Computed values

CaLuTl2 [P4/mmm], (100) surface | RPBE | adsorption energy of whole N2 in RPBE: -0.44 eV
La-Ni-Ga compound LaNiGa [Pnma, #62], (101)-oriented surface | RPBE | adsorption energy of whole N2 in RPBE: -0.43 eV
ZrNb7In20 [Pmm2], (011) surface | RPBE | adsorption energy of whole N2 in RPBE: -1.29 eV
tantalum phosphide (TaP) [I4₁md, #109], (112)-oriented surface | RPBE | adsorption energy of whole N2 in RPBE: -0.82 eV
C40 TiSi2 [P6222], (10-11) surface | RPBE | adsorption energy of whole N2 in RPBE: -0.12 eV
ScCoGa [Pnma], (101) surface | RPBE | adsorption energy of whole N2 in RPBE: -0.98 eV
rubidium phosphide (Rb₄P₃) [Cmcm, #63], (021)-oriented surface | RPBE | adsorption energy of whole N2 in RPBE: -0.20 eV
europium gallium oxide (Eu₃GaO) [P2₁/m, #11], (10-1)-oriented surface | RPBE | adsorption energy of whole N2 in RPBE: -1.12 eV